Computed values

The reaction O-H* + GeCl4 → O-GeCl3* + HCl on methylated amorphous SiO₂ as a model for SiOCH, with 2.8 Si–CH₃ nm⁻² and 1.4 OH nm⁻² (1.45 nm² cell, gas at 10 Pa) was studied in transition-state theory on optB88-vdW//r2SCAN+rVV10 (remark: r2SCAN+rVV10 missed its lab check on sticking probabilities; one patch of a glass that a learned potential made; the slab may have a lower form), where its Arrhenius activation energy of the reaction from the adsorbed state (250 °C) equals 0.98 eV, its log10 of the rate constant of the reaction from the adsorbed state in s⁻¹ (250 °C) equals 1.9, its log10 of the reverse rate constant in s⁻¹ (250 °C) equals 3.1 and its log10 of the reaction probability per collision (250 °C) equals -9.0. Within HISS, an O vacancy holding one H in amorphous Ga-Zn oxide (Ga:Zn = 1:1) (remark: a learned potential made the glass; not checked against measurements; some of its traps are shallow in r2SCAN, and may ionise in a larger cell) is found to have a standard deviation over sites of the transition level (+1/-1) of 0.29 eV and a standard deviation over sites of the transition level (+1/-1, after any downhill hop at each charge) of 0.28 eV. An ordered monolayer of the phosphonic acid C4H11O3P (R-PO(OH)2 → RPO3H* + H*, R = butyl, H* on a surface anion) on bare (1̄11)-oriented monoclinic HfO₂ surface was studied in BEEF-vdW on rev-vdW-DF2 geometries (remark: this kind of calculation missed its lab check; at one density or more, a proton has passed between the heads, so the equation gives their average form; at one density or more, protons moved, so the layer isn't quite the equation's product), where its packing density with the lowest energy per molecule (out of 2.29 and 4.58) equals 2.29 molecules/nm². the reaction CH₃CH₂C(O)CHCHCCHCH* + O* → CH₃CH₂C(O)CCHCCHCH* + OH* on the Mo(110) surface was studied in harmonic transition-state theory on r2SCAN+rVV10//rev-vdW-DF2 (remark: the same calculation in rev-vdW-DF2 missed its lab check on barriers), where its log10 of the forward rate constant in s⁻¹ (200 °C, per site at unit coverages) equals -1.3, its log10 of the forward rate constant in s⁻¹ (300 °C, per site at unit coverages) equals 1.2, its log10 of the forward rate constant in s⁻¹ (400 °C, per site at unit coverages) equals 3.0 and its log10 of the backward rate constant in s⁻¹ (300 °C, per site at unit coverages) equals 5.5. V_O in ZnO (net spin 1 μB at charge +1 and 0 μB at charge 0) was studied in hybrid DFT (HSE06) (remark: one charge is never the lowest (negative U); from an extrapolated curve; such barriers missed their lab check, and real ones can be far lower), where its classical capture barrier from the configuration-coordinate curves (electron capture at charge +1) equals 0.00 eV. the hcp Ru(101̄0)/6.9 C atoms per nm²/hcp Ru(101̄0) junction (listed from the bottom up, close-packed rows parallel) was studied in DFT (r2SCAN) (remark: an idealized interface), where its net Bader charge per area of the C equals -5.8 e/nm². H_N in c-BN (charge +2, no free-carrier scattering, 1e20 defects/cm³) was studied in r2SCAN + T-matrix and Boltzmann transport (remark: this method missed its lab check on dopants that give free carriers; the defect's scattering is probably a little low), where its lattice thermal conductivity at 300 K (free paths limited by boundaries to 20 nm) equals 52.3 W/(m K), its lattice thermal conductivity at 300 K (free paths limited by boundaries to 100 nm) equals 117 W/(m K) and its lattice thermal conductivity at 300 K (free paths limited by boundaries to 1000 nm) equals 205 W/(m K). Within PBE0-D3(BJ)//ωB97X-D3(BJ), the gas-phase dissociative electron attachment e⁻ + InCl2(OtBu) → InCl2⁻ + OtBu (remark: not checked against measurements) is found to have a thermochemical threshold energy at 0 K of -0.37 eV. the gas-phase dissociative electron attachment e⁻ + ScCl2(SMe) → ScCl(SMe)⁻ + Cl was studied in ωB97M-V//ωB97X-D3(BJ) (remark: not checked against measurements), where its thermochemical threshold energy at 0 K equals 3.99 eV. the gas-phase reaction Si(NMe2)3(dmae) → Si(NMe2)3 + dmae (dmae: 2-dimethylaminoethoxo) was studied in a collision-limit estimate on PBE0-D3(BJ) (remark: not checked against measurements), where its log10 of an upper bound on the high-pressure rate constant in s⁻¹ (200 °C) equals -29.4, its log10 of an upper bound on the high-pressure rate constant in s⁻¹ (300 °C) equals -20.5 and its log10 of an upper bound on the high-pressure rate constant in s⁻¹ (400 °C) equals -14.2. the gas-phase reaction SiCl3OC(CH3)(CHC(CH3)(O)) → CH3C(O)CHCCH2 + SiCl3OH was studied in RPBE//PBE0-D3(BJ) (remark: the same calculation in ωB97M-V missed its lab check on main-group barriers), where its activation enthalpy at 298 K (one step) equals 246.2 kJ/mol. Within DFT (PBEsol), the perovskite phase of KNbO₃ ((001) film at +3% biaxial strain, space group Amm2, pseudocubic axes a ≤ b) (remark: not checked against measurements) is found to have a lattice constant a of 4.125 Å, a lattice constant b of 4.125 Å, a lattice constant c of 3.913 Å, a volume per formula unit of 66.57 Å³ and a mean bond angle at the anions that join octahedra of 169.2 degrees. Within DFT (PBEsol), (Mg, Si)-codoped w-AlN with Mg on 8.33% and Si on 8.33% of cation sites ((0001) film at +2% biaxial strain, one quasi-random Al40Mg4Si4N48 cell, single domain) (remark: the same calculation in r2SCAN+rVV10 missed its lab check) is found to have a piezoelectric constant d33,f of a clamped film (along its normal) of 7.26 pm/V. Within ωB97M-V without VV10//ωB97X-D3(BJ), gaseous CuCp(NMe3) (name: (cyclopentadienyl)(trimethylamine)copper) is found to have a dipole moment of 5.93 D. Within PBE0-D3(BJ)//ωB97X-D3(BJ), the gas-phase dissociative electron attachment e⁻ + AlBr3(thf) → AlBr2(thf)⁻ + Br (thf: tetrahydrofuran) (remark: not checked against measurements) is found to have a thermochemical threshold energy at 0 K of 3.01 eV. Within r2SCAN+rVV10, Ni/GaS monolayer with one upper-face S monovacancy (one Ni atom, no substrate) (where it lands from above) (remark: this method missed its lab check) is found to have a height above the sheet's mid-plane of 2.49 Å. perovskite SrTiO₃ with 1 Zn and 2 Nb both substituting for Ti per 4 formula units (lowest arrangement found, stress-free, space group P1, pseudocubic axes a ≤ b ≤ c, single domain at 0 K and fixed strain) was studied in DFT (LDA) (remark: the same calculation in r2SCAN+rVV10 missed its lab check; seems to include a switch that may be irreversible; the cell is polar, so this may be a frozen ferroelectric's response; omits the quantum motion that keeps real SrTiO3 non-polar), where its permittivity between fields of ±1 MV/cm (along a) equals 127, its polarization induced by 1 MV/cm (along a, in the stiffer sense) equals 9.54 μC/cm², its energy density stored at 1 MV/cm (along a, in the stiffer sense) equals 3.58 J/cm³, its polarization induced by 1 MV/cm (along a, in the softer sense) equals 12.71 μC/cm² and its energy density stored at 1 MV/cm (along a, in the softer sense) equals 4.29 J/cm³. the gas-phase dissociative ionization e⁻ + Mg(OMe)2 → Mg(OMe) + OCH3⁺ (rearranged) + 2 e⁻ was studied in r2SCAN-D4//ωB97X-D3(BJ) (remark: not checked against measurements), where its thermochemical threshold energy at 0 K equals 11.19 eV. Within scalar-relativistic ωB97M-V, an isolated Sc⁰–Bi⁰ atom pair (lowest electronic state found, head-on collision, by centre-of-mass energy) (remark: not checked against measurements; lacks spin-orbit coupling, which matters here) is found to have a distance of closest approach (at 1 eV) of 2.111 Å, a distance of closest approach (at 3 eV) of 1.991 Å, a distance of closest approach (at 10 eV) of 1.769 Å, a distance of closest approach (at 30 eV) of 1.500 Å and a distance of closest approach (at 100 eV) of 1.182 Å. Within CCSD(T)//ωB97X-D3(BJ), the gas-phase dissociative electron attachment e⁻ + HfH(NMe2) → HfH + NMe2⁻ (remark: not checked against measurements; the spin-orbit correction may lower a closed shell slightly too much) is found to have a thermochemical threshold energy at 0 K of 3.66 eV. The Mn solute atom at the (100) surface of Cu (Fm3̄m, No. 225) (unreconstructed, with the step along [011], on the vicinal (9 -1 1) surface with terraces 11.4 Å wide, one Mn per 7.6 Å of step, with Mn in place of a top-layer Cu atom in the terrace's middle) was studied in DFT (PBEsol) (remark: converged only to about 0.04 eV), where its change in the work function from the clean surface's equals -0.04 eV. An O atom (bonded to 4 In; 3.35 Å from the defect) at an O vacancy (charge +2; the missing O was bonded to 3 In and 1 Ga; nearest metals In at 2.2 Å, Ga at 2.3 Å, In at 2.3 Å, In at 2.8 Å and Ga at 3.1 Å) in a-In-Ga-O (cation ratio In:Ga = 3:1) was studied in DFT (r2SCAN) (remark: such values missed their lab check; a learned potential made the glass; the sign means little, as η is near 1), where its quadrupole coupling C_Q of ¹⁷O equals -1.01 MHz and its field-gradient asymmetry η equals 0.96. Al_Ge in rutile GeO₂ (charge -1, no free-carrier scattering, averaged over directions) was studied in HSE06 (partly with r2SCAN force constants) + T-matrix and Boltzmann transport (remark: the same calculation in r2SCAN missed its lab check on dopants that give free carriers; the defect's scattering is probably a little low), where its threshold defect concentration (lowering the lattice thermal conductivity at 300 K by 10%) equals 1.6e+20 cm⁻³. free-standing 1T-HfSe₂ monolayer with Zr at the Hf site was studied in r2SCAN+rVV10 (remark: not checked against measurements), where its formation energy when neutral (from hcp Zr and hcp Hf) equals -0.08 eV.